Simulation summary

According to DFT-PBE, Te-site Cl (Cl_Te) in rhombohedral InPbTe₂ (space group R3̄m) (with 25% chlorine) has a lattice parameter a of 4.534 Å, a lattice constant c of 22.85 Å, a doped-site bond distance d_avg, averaged over the 6 nearest neighbours of 3.247 Å and a relative variation of the volume per atom of 2.159 %.
At the SevenNet-l3i5 (machine-learned potential) level, orthorhombic AsIn₃PSb (space group Pmm2) shows a longitudinal wave speed cL in a polycrystal of 3.752 km s⁻¹, a polycrystalline transverse sound velocity of 2.014 km s⁻¹ and a θD^el of 213.9 K.
According to optB86b-vdW, a neutral Nb vacancy (V_Nb) in L21 AlFe₂Nb (periodic cell with 32 atoms) (remark: doubtful: the moment doesn't fit the electron count, so bands are partly filled on this k-mesh) has a net μ_spin per cell of 4.327 μ_B and a largest local magnetic moment (spin contribution) of 0.657 μ_B.
At the DFT-r2SCAN level, the (100) surface of LaPd2As2 (space group I4/mmm) (4.3 Å film) (remark: doubtful: it includes the strain energy of another functional's geometry) shows an E_surf of 0.93 J/m2.
At the DFT-PBE level, the (010) surface of TaVO4 (space group Cmmm) (13.5 Å film) shows a DOS within ~0.2 eV of EF of 0.541 states/eV per atom, a spin polarisation of the electronic states near the Fermi level of 98.30 % and a largest local magnetic moment (spin contribution) of 1.776 μ_B.
According to DFT-PBEsol, the (010) surface plane of orthorhombic AlN₄PSc₂Y₂ (space group Imm2) (4.5 Å thick film) has an electron affinity of 2.74 eV.
According to PBE+D3(BJ), Se-site As (As_Se) (3-fold site) in rhombohedral Bi₂Se₃ (with 8.33% arsenic) has a lattice parameter a of 4.123 Å, a lattice constant c of 28.16 Å, a doped-site bond distance d_avg, averaged over the 3 nearest neighbours of 2.840 Å and a relative variation of the volume per atom of -1.654 %.
At the DFT (LDA) level, the (110) surface plane of tetragonal CuZr₂ (space group I4/mmm) (9.0 Å thick film) shows an E_vac − EF of 4.17 eV.
At the DFT (LDA) level, the (112̄0) surface plane of rhombohedral CdGeN₂ (space group R3m) (6.7 Å thick film) (remark: doubtful: it includes the strain energy of another functional's geometry) shows an E_surf of 0.92 J/m2.
At the DFT-PBE level, the (100) surface plane of tetragonal AlLaO₃ (space group I4/mcm) (8.1 Å thick film) shows an average nearest-neighbour interatomic distance of 1.979 Å, a film thickness (nucleus to nucleus) of 7.405 Å and a shortest interatomic distance of 1.830 Å.
According to rVV10, monoclinic ordered Bi₂S₁.₅Se₁.₅ (space group Pm) has a me* of 0.57 m_0.
At the DFT-r2SCAN level, the (11-20) surface of Li2SnN2 (space group P-3m1) (9.8 Å film) shows an electron affinity of 3.40 eV.